Q: What does PBEsol+DMFT give for FeCo3Ni3 (space group P63/m)?
A: The theoretical band gap E$_{g}$ is 0.0 eV.